DFT results

With DFT-PBEsol, we obtain for GeSi4C4Sn (P3m1) a mean density of states in a window of roughly ±0.2 eV centred on E_F of 0.142 states/eV per atom.
With PET-OMat-S (machine-learned potential), we obtain for trigonal Au1 Cu5 Sn6 (No. 164) a lowest zone-center optical phonon frequency (negative if imaginary) of 39.86 cm-1.
With DFT-PBEsol, we obtain for tetragonal Hf2 O5 Sr2 Te1 (No. 97) (at 4 GPa) a harmonic average of the effective mass of holes over crystal directions of 0.333 m_0.
Calculations on monoclinic Ge3 O7 Zn1 (No. 5) with MACE-MPA-0+D3(BJ) (machine-learned potential) (remark: without LO-TO splitting) yield a highest phonon wavenumber at q = 0 (without LO–TO splitting) of 846 cm-1.
Calculations on rhombohedral K1 Li1 Nb1 O6 Ta1 (No. 146) with SevenNet-0+D3(BJ) (machine-learned potential) yield an E_form of -2.60 eV per atom.
With TASK, we obtain for Mg4S3Te (Cm) (remark: doubtful) a harmonic average of the effective mass of holes over crystal directions of 0.673 m_0.
With DFT-PBE, we obtain for B2 YAu (No. 221) (on the lattice of YZn) a calculated VBM–CBM gap of 0.00 eV.
Calculations on orthorhombic Au1 B1 Ni1 (No. 31) with DFT-PBEsol yield an E_form of 0.13 eV per atom.